DFT results

Within r2SCAN, against HSE06's band edges, Ta_i in lutetium tantalate [P2/c, monoclinic] is found to have an EC − ED of 1.36 eV, an acceptor level above the VBM of 4.69 eV and a distance of the deepest charge transition level from the closer band edge of 2.74 eV.

Within r2SCAN, against HSE06's band edges, interstitial Ni in CaGeO3 perovskite [Pnma] is found to have an EC − ED of 0.65 eV and a distance of the deepest charge transition level from the closer band edge of 0.76 eV.

Cl_i in barium strontium oxide BaSrO2 [R-3m, rhombohedral] was studied in r2SCAN, against HSE06's band edges, where its EC − ED equals 3.23 eV.

Ga_i in GaGe2Sb [I-42d, tetragonal] was studied in a hydrogen-like model (on r2SCAN+rVV10's band mass) (remark: a hydrogen-like estimate), where its EC − ED equals 0.00 eV and its distance of the deepest charge transition level from the closer band edge equals 0.00 eV.

Vanadium incorporated on the gallium sublattice in calcium gallate [P21/c, monoclinic] was studied in r2SCAN, against HSE06's band edges, where its EC − ED equals 1.30 eV and its distance of the deepest charge transition level from the closer band edge equals 2.32 eV.

Within r2SCAN, against HSE06's band edges, Cu_Ga in gallium aluminum nitride Ga3AlN4 [Cm, monoclinic] is found to have an EC − ED of 3.04 eV, an energy depth of the deepest Cu-related level of 1.62 eV and an acceptor level above the VBM of 1.62 eV.

Within r2SCAN, against HSE06's band edges, Ga on Ge's site in Ti3GeO8 [C222] is found to have an EC − ED of 3.12 eV, an acceptor level above the VBM of 0.84 eV and a distance of the deepest charge transition level from the closer band edge of 0.84 eV.

Cu_i in Be2Si2AsP3 [C2, monoclinic] was studied in a hydrogen-like model (on r2SCAN's band mass) (remark: a hydrogen-like estimate), where its EC − ED equals 0.05 eV and its distance of the deepest charge transition level from the closer band edge equals 0.05 eV.